Simulation summary

ZnGa2Te4 (space group P-42m), on the lattice of ZnAl2Te4 by DFT-PBEsol (remark: without LO-TO splitting) -> highest zone-center phonon 225 cm-1
TiO2 (space group Fd-3m) by CHGNet 0.3.0 (machine-learned potential) (remark: without LO-TO splitting) -> highest zone-center phonon 627 cm-1 [lab value: TiO2 (rutile, P42/mnm): highest zone-centre phonon 826 cm⁻¹ (single crystal, B2g mode)]
Ca3ZnAg2 (space group P4/mmm, No. 123) by DFT-PBEsol (remark: without LO-TO splitting) -> highest zone-center phonon 170 cm-1
AgZn2InSe4 (space group I-42m, No. 121), -1.5% isotropic strain within the (001) plane by DFT-PBEsol (remark: without LO-TO splitting) -> highest zone-center phonon 222 cm-1